First-principles data

B32 Lu6 Re3 Th2 V5 [Pm, No. 6] by r²SCAN -> volume 10.1 Å³/atom
sillenite-type bismuth silicon oxide by HSE -> net moment 0.00 μB/atom
Pt1 Rb2 Se2 [Immm, No. 71], temperature: 600, bands: hse06, carriers: electrons, doping: 19 by strained cells' levels (r2SCAN, without spin-orbit coupling) -> electrons' deformation potential 1.3 eV
Ca2 Cu6 Mg2 Zn9 [R3̄m, No. 166], (011̄5)-oriented surface by r²SCAN -> surface energy 1.09 J/m2